Simulation summary

K₃PdH₃ [P4₂/mnm, No. 136]
functional: r2SCAN
electrons per atom (filled shells, K 3p): 6.0
band centre from the valence band top (filled shells, K 3p): -13.88 eV
electrons per atom (filled shells, Pd 4d): 9.6
band centre from the valence band top (filled shells, Pd 4d): -0.66 eV
electrons per atom (filled shells, H 1s): 1.4
band centre from the valence band top (filled shells, H 1s): -2.07 eV

C₆H₁₄N₄O₆ [P2₁/c, No. 14]
functional: r²SCAN+rVV10
electrons per atom (filled shells, N 2p): 3.9
band centre from the valence band top (filled shells, N 2p): -4.76 eV

Rb4AgAuBi2 [C2/m]
functional: r²SCAN+rVV10
electrons per atom (filled shells, Rb 4p): 6.0
band centre from the valence band top (filled shells, Rb 4p): -12.08 eV
electrons per atom (filled shells, Ag 4d): 9.9
band centre from the valence band top (filled shells, Ag 4d): -3.94 eV
electrons per atom (filled shells, Au 5d): 9.8
band centre from the valence band top (filled shells, Au 5d): -3.39 eV

ZrNi2Pt [P4/mmm]
functional: r2SCAN
electrons per atom (filled shells, Zr 4d): 3.1
band centre from the Fermi level (filled shells, Zr 4d): -4.08 eV
electrons per atom (filled shells, Ni 3d): 8.9
band centre from the Fermi level (filled shells, Ni 3d): -2.55 eV
electrons per atom (filled shells, Pt 5d): 8.9
band centre from the Fermi level (filled shells, Pt 5d): -4.78 eV